Simulation summary

## cubic Fe4Nb3Sb4Zr [P-43m, #215]
DFT (r2SCAN) results
formation enthalpy: -0.28 eV per atom

## CoPdZn2 [I4/mmm]
DFT (r2SCAN) results
compression modulus: 147 GPa

## Ag2PtZrO5 [Pnma], compare: mixture
BEEF-vdW against the same mixture relaxed again results
E(compound) − E(competing-phase mixture) in BEEF-vdW: -11 meV per atom

## orthorhombic As3Fe2Ta [Pmn21, #31]
r2SCAN+rVV10 results
V/N: 15.2 Å^3/atom